DFT results

compound	space group	case	method	result
Pt₄Cu	R-3m	(10-11) surface plane, 9.4 Å thick film	r2SCAN	average distance from each atom to its closest neighbor 2.617 Å; extent of the slab's atomic coordinates along the surface normal 8.782 Å; closest atom–atom distance 2.562 Å
ScAsSe	Pnma	(001) surface, 9.0 Å film	HISS	calculated min. direct gap 1.004 eV
HgIn₂Se₂Te₂	C2	Zn_In center (site 1 of 2), 1 of 10 replaced	HSE06	ΔE_sub 1.0 eV
CaZnPb	P63mc	(11-20) surface, 11.8 Å film	PBEsol	calculated band-gap energy 0.0 eV